crystal  symmetry  theory  permittivity at 633 nm (ε1)  permittivity at 633 nm (ε2)
Sr2Ni6B  Fm-3m, cubic  r2SCAN  7.4  13
Mg3RuPd2Ga3  P-62m  r2SCAN  -7.6  15
Ba2RhAgIn6  P-3m1, trigonal  r2SCAN  -2.5  15
ScIr6Al5  Immm  r2SCAN  4.6  16
Ag5Sn  C2, monoclinic  r2SCAN  -18  14
Sc3Mg2Ru  Cmmm  r2SCAN  -1.1  21
Cu2GeSeS2  Imm2  r2SCAN  8.5  6.6
TiRh5P  P4/mmm, tetragonal  r2SCAN  6.5  26
LaMg3Sn2  C2/m, monoclinic  r2SCAN  4.8  22
Sr3Mg2Bi4  C2/m, monoclinic  r²SCAN+rVV10  15  5.1
AgZr3S6  R-3  r2SCAN  12  3.2
Ba2Mg4InSi3  P-4m2  r2SCAN  10  12
LaAg2In3  Immm, orthorhombic  r2SCAN  -13  21
La2Pd6Cu  C2/m  r2SCAN  4.6  20
SrSn4Se8  R-3m  r²SCAN+rVV10  8.9  1.5
La3NiRh6Pt2  R-3m, rhombohedral  r2SCAN  -7.3  26
Mg6IrAu5  Cmmm, orthorhombic  r2SCAN  -20  16
Ag9Zn2Al  P4/mmm, tetragonal  r2SCAN  -14  6.7
La8Au2Al  Imm2, orthorhombic  r2SCAN  -13  24
Y4Sc  I4/mmm, tetragonal  r2SCAN  -0.99  15
Sc3O2N  Immm, orthorhombic  r2SCAN  -7.7  1.8
Ca2Pt6P  C2/m, monoclinic  r2SCAN  -7.3  19
Y4Au5In  P4/mmm, tetragonal  r2SCAN  -6.1  12
Ca2PtZn4Ge3  P-4m2, tetragonal  r2SCAN  9.1  19
Au3AlSn2  Pm, monoclinic  r2SCAN  -25  24
NbMoSi  Pnma, orthorhombic  r2SCAN  4.6  23
Rh3Cu  C2/m, monoclinic  r2SCAN  -31  30
Y3BBi  Pm-3m, cubic  r²SCAN+rVV10  1.0  15
CoNiSi4  R-3m, rhombohedral  r2SCAN  6.7  6.9
YRh3Ge2  Imma, orthorhombic  r2SCAN  -3.7  21
ordered SnTe0.5Se0.5  R3m, rhombohedral  r²SCAN+rVV10  26  16
Pd3AuBi6Sb2  R-3, rhombohedral  r²SCAN+rVV10  -8.1  31